Computed values

DFT-r2SCAN run on InP [F-43m], Cu on In's site at the perfect screw dislocation, Burgers vector 1/2⟨110⟩, line along ⟨110⟩, core structure: glide set, reconstructed with a double period, one defect per 16.7 Å of line finished: d_NN(Cu) at the dislocation core, q = 0 = 2.22 angstrom, Loewdin partial charge of the copper atom at the dislocation core, for overall defect charge 0 = 0.69 e, lowest-energy site to core center distance (q = 0) = 1.9 angstrom, excess Voronoi volume of its most stable site in the clean dislocation core, for charge state 0 = 10.8 %
DFT-r2SCAN run on GaP [F-43m], Cu on Ga's site at the P core of the Lomer edge dislocation, Burgers vector 1/2⟨110⟩, line along ⟨110⟩, glide plane (001), core structure: 5/7 ring, one defect per 15.4 Å of line (remark: the crystal between the cell's cores is strongly sheared) finished: d_NN(Cu) at the dislocation core, q = -2 = 2.31 angstrom, Loewdin partial charge of the copper atom at the dislocation core, for overall defect charge -2 = 0.74 e, lowest-energy site to core center distance (q = -2) = 3.5 angstrom, excess Voronoi volume of its most stable site in the clean dislocation core, for charge state -2 = 18.0 %
DFT-r2SCAN run on AlAs [#216], Cu_i at the Al core of the perfect 60° dislocation, Burgers vector 1/2⟨110⟩, line along ⟨110⟩, glide plane (111), core structure: glide set, with a 5/7 ring and a single period, one defect per 16.1 Å of line finished: nearest-neighbour distance of Cu in the bulk, charge state +1 = 2.49 angstrom, Lowdin charge of Cu, bulk defect in charge state +1 = 0.83 e